Simulation summary

InxGa1−xAs (x = 0.6875)/InxAl1−xAs (x = 0.3125) heterojunction on InP(001) / HSE06 + SOC / conduction band discontinuity ΔEc (positive if higher in In0.3125Al0.6875As) 0.895 eV / valence band discontinuity ΔEv (positive if higher in In0.6875Ga0.3125As) 0.337 eV / computed band gap of In0.6875Ga0.3125As 0.477 eV / computed band gap of In0.3125Al0.6875As 1.71 eV
Al0.0625Ga0.9375As0.5Sb0.5/In0.5625Al0.1875Ga0.25As heterojunction on InP(001) / HSE06 + SOC / conduction band discontinuity ΔEc (positive if higher in In0.5625Al0.1875Ga0.25As) -0.388 eV / valence band discontinuity ΔEv (positive if higher in Al0.0625Ga0.9375As0.5Sb0.5) 0.445 eV / computed band gap of Al0.0625Ga0.9375As0.5Sb0.5 0.824 eV / computed band gap of In0.5625Al0.1875Ga0.25As 0.882 eV
InxGa1−xAs (x = 0.0625)/aluminum arsenide heterojunction on GaAs(001) / HSE06 + SOC / conduction band discontinuity ΔEc (positive if higher in AlAs) 0.169 eV / valence band discontinuity ΔEv (positive if higher in In0.0625Ga0.9375As) 0.611 eV / computed band gap of In0.0625Ga0.9375As 1.19 eV / computed band gap of AlAs 1.97 eV
AlxGa1−xN (x = 0.1875)/In0.0625Al0.125Ga0.8125N heterojunction on Al0.1875Ga0.8125N(0001) / HSE06 + SOC / conduction band discontinuity ΔEc (positive if higher in In0.0625Al0.125Ga0.8125N) -0.277 eV / computed band gap of Al0.1875Ga0.8125N 3.60 eV / computed band gap of In0.0625Al0.125Ga0.8125N 3.19 eV
YInO3/KTa0.5Nb0.5O3 on YInO3(001) / a dielectric-dependent hybrid + SOC (remark: this method failed a lab check: barrier for electrons) / conduction band discontinuity ΔEc (positive if higher in KTa0.5Nb0.5O3) -1.57 eV
GaAs0.375Sb0.625/AlAs on AlAs0.875Sb0.125(001) / HSE06 + SOC / conduction band discontinuity ΔEc (positive if higher in AlAs) -0.106 eV / valence band discontinuity ΔEv (positive if higher in GaAs0.375Sb0.625) 1.28 eV / computed band gap of GaAs0.375Sb0.625 0.727 eV / computed band gap of AlAs 1.90 eV
CdS0.25Te0.75/MgSe on GaSb(001) / HSE06 + SOC / conduction band discontinuity ΔEc (positive if higher in MgSe) 0.820 eV / valence band discontinuity ΔEv (positive if higher in CdS0.25Te0.75) 1.51 eV / computed band gap of CdS0.25Te0.75 1.03 eV / computed band gap of MgSe 3.36 eV
PbTiO3/NaSbO3 on La0.5Y0.5GaO3(001) / a dielectric-dependent hybrid + SOC (remark: this method failed a lab check: barrier for electrons) / conduction band discontinuity ΔEc (positive if higher in NaSbO3) -0.779 eV